Q: What does DFT-HSE06 give for CdZnSSe [P-6m2] (remark: without LO-TO splitting)?
A: The ω_max(Γ) is 266 cm⁻¹.

Q: What does DFT-r2SCAN give for ScHf2NbO8 [No. 82]?
A: The computed smallest valence-to-conduction band gap at the same k-point is 3.920 eV.

Task: estimate the DFT-PBEsol result for InAl4Sb5 [No. 44].
Answer: minimum optical phonon frequency ω_min at the Γ point (imaginary modes negative) 40.83 cm⁻¹

Q: What does SevenNet-l3i5 (machine-learned potential) give for MoAg8 [No. 139]?
A: The ΔEf is 0.25 eV/atom.

Q: What does DFT-HSE06 give for Cd2HgZn2Se5 [No. 160]?
A: The computed VBM–CBM gap is 1.05 eV.

Task: estimate the BEEF-vdW result for AgHfPd [No. 129].
Answer: volume per atom 18.6 Å³/atom

Task: estimate the SCAN result for MgTiCuZn [F-43m].
Answer: electronic DOS in a window of about ±0.2 eV centered on the Fermi energy 0.476 states/eV per atom and average electron speed at the Fermi level 4.686 10⁵ m/s

Task: estimate the HSEsol result for HfCuGeSi [No. 129].
Answer: electronic DOS in a window of about ±0.2 eV centered on the Fermi energy 0.303 states/eV per atom